Calculated properties

Measurements on InP (F-43m) find a surface energy of 0.86 J/m² (single crystal, (110) face, indentation bend fracture). When a wurtzite InP(10-10) slab (10.7-Å-thick slab) is calculated with DFT-LDA, the surface energy per unit area is 0.69 J/m².
When the (11-20) surface of V2AlC MAX phase (space group P63/mmc) (7.2 Å film) is calculated with DFT (PBE) (remark: doubtful: it includes the strain energy of another functional's geometry), the surface energy per unit area is 3.00 J/m².
When a PbSi2Ge3(010) slab (space group #44) (18.3-Å-thick slab) is calculated with r2SCAN meta-GGA (remark: doubtful: it includes the strain energy of another functional's geometry), the surface energy per unit area is 1.14 J/m².
When an In6PSb5(10-10) slab (space group #164) (3.7-Å-thick slab) is calculated with DFT (PBE), the surface energy per unit area is 0.34 J/m².
We ran DFT (PBE) on a β-InGaO3(001) slab (17.9-Å-thick slab) and found that its surface energy per unit area is 1.28 J/m².
We ran SevenNet-0 (machine-learned potential) on an In3AsSb2(11-20) slab (space group #156) (4.5-Å-thick slab) and found that its surface energy per unit area is 0.28 J/m².
When an intermetallic AgAl3(11-20) slab (space group #187) (13.0-Å-thick slab) is calculated with DFT-LDA (remark: doubtful: it includes the strain energy of another functional's geometry), the surface energy per unit area is 1.27 J/m².
When the (11-20) surface of TaInS2 (space group P-6m2) (5.0 Å film) is calculated with DFT (PBE), the surface energy per unit area is 1.04 J/m².
When a Cu3Au-type TiZn3(111) slab (8.9-Å-thick slab) is calculated with DFT-LDA (remark: doubtful: it includes the strain energy of another functional's geometry), the surface energy per unit area is 1.74 J/m².
We ran r2SCAN+D4 on the (10-10) surface of wurtzite CdTe (space group P63mc) (4.0 Å film) (remark: doubtful: it includes the strain energy of another functional's geometry) and found that its surface energy per unit area is 0.29 J/m².
We ran PET-OMat-S (machine-learned potential) on the (110) surface of MoAs (space group I41md) (7.1 Å film) and found that its surface energy per unit area is 1.54 J/m².
When a fcc Hf(110) slab (9.4-Å-thick slab) is calculated with DFT (PBE) (remark: doubtful: it includes the strain energy of another functional's geometry), the surface energy per unit area is 1.89 J/m².
We ran DFT (PBE) on the (001) surface of IrTe2 (space group C2/m) (8.8 Å film) (remark: doubtful: it includes the strain energy of another functional's geometry) and found that its surface energy per unit area is 0.72 J/m².
We ran PET-OMat-S (machine-learned potential) on a Si2GeN4(010) slab (space group #11) (4.5-Å-thick slab) and found that its surface energy per unit area is 2.50 J/m².
We ran PET-OMat-S (machine-learned potential) on the (010) surface of TiVO4 (titanium vanadium oxide) (space group #65) (6.4-Å-thick slab) and found that its surface energy per unit area is 0.36 J/m².
When the (110) surface of GaP (F-43m) is measured, the surface energy is 1.9 J/m² (zinc-blende, (110) face). When a cubic GaP(110) slab (9.6-Å-thick slab) is calculated with SCAN (remark: doubtful: it includes the strain energy of another functional's geometry), the surface energy per unit area is 0.93 J/m².